Computed values

Crystal & Space group & System & Theory & Remark & Theoretical maximum bandgap in the neighbourhood of the Fermi energy [eV] & Theoretical energy gap between occupied and unoccupied states [eV] \\
\hline
In2Al3N5 & C2 & neutral N vacancy (next to 2 Al and 2 In), 30-atom cell & r²SCAN & - & 2.457 & 0.000 \\
monoclinic MoGe₁₁N₁₆ & P2/m & - & HSE06 & doubtful: the run may have ended in a false, metastable or unconverged electronic or spin state & 0.790 & 0.000 \\